DFT results

elemental silicon-I, pair made of a substitutional C impurity and a substitutional Ga impurity (C_Si–Ga_Si), charge -1, C3v symmetry, local vibrational mode: the 2nd highest of 2 by RPBE at r²SCAN's lattice -> harmonic wavenumber for a supercell of 64 lattice sites with single-k-point sampling 536 cm-1